First-principles data

Fe21Al2B6 (Fm-3m), interstitial Ne atom (Ne(i)) by DFT-r2SCAN => Ne binding energy (one added atom) -6.16 eV, relaxation volume of one Ne interstitial 13.5 Å3, Δμ_tot of the cell upon incorporation of a single Ne atom 1.18 μ_B
FeAl6 (Cmcm) by DFT-r2SCAN => shear modulus G 67 GPa, E-modulus 169 GPa
NaInS2 (R-3m) by the study of doping limits (r2SCAN, against HSE06's band edges) => E_CBM − E_pin for n-type doping 0.18 eV, p-type doping limit relative to the valence band maximum 0.55 eV
AgInS2 (Pna2_1), vanadium replacing In by the study of a defect (r2SCAN, against HSE06's band edges) => formation energy of the defect with the Fermi level at mid-gap, under growth conditions that favour it 0.54 eV
PrSc15In16S48 (P1) by HSE06+D3 (remark: 4f levels left out) => calculated energy band gap 2.6 eV
PrPd2As2 (I4/mmm) by DFT-r2SCAN (remark: 4f moments left out) => net magnetic moment μ 0.0 μ_B/atom
BiScO4 (P2/c) by DFT-PBEsol => E_f -2.0 eV/atom
ordered Cd0.125Zn0.875Se (F-43m) by DFT-HSE06 => E_f -0.8 eV/atom
Ti2NbBi (P4/mmm) by r2SCAN, for its lowest face => E_surf 1.01 J/m², electron work function 4.72 eV
Zr3NbN2 (Cmcm) by DFT-r2SCAN => E_f -1.3 eV/atom
MnP-type RhAs(011) by RPBE => DFT-RPBE adsorption energy E_ads of H 0.18 eV, CH3 adsorption energy (RPBE) 0.81 eV, ΔE_H* − ΔE_CH3* from RPBE -0.63 eV
LaMg5Pd2 (Immm) by DFT-r2SCAN => net magnetic moment μ 0.0 μ_B/atom